Simulation summary

## I in place of one Ni atom in the top plane of the ferromagnetic Ni(100) surface, I relaxes off the site
RPBE on rescaled rev-vdW-DF2 geometries results
remark: the same calculation in rev-vdW-DF2 missed its lab check on pure metals; metastable, as the impurity lies lower away from the site
substitution energy (I taken from gaseous HI minus ½ H2, Ni returned to ferromagnetic solid Ni): -1.10 eV
segregation energy (from the like site 5.2 Å deep, negative if this site is favored): -3.77 eV

## Sb in place of one Si atom 2.3 Å below the Mo/Si-terminated tetragonal MoSi2(110) surface
RPBE on rescaled rev-vdW-DF2 geometries results
remark: the same calculation in rev-vdW-DF2 missed its lab check on pure metals
substitution energy (Sb taken from gaseous SbH3 minus 3/2 H2, Si returned to solid Si): 1.16 eV
segregation energy (from the like site 4.5 Å deep, negative if this site is favored): -0.01 eV